Computed values

Compound	Method	ΔE for the reaction with a CF radical [eV]
molecule with the structural formula (H₃C)₃Si-OCF₃	CCSD(T) at the basis limit	-2.286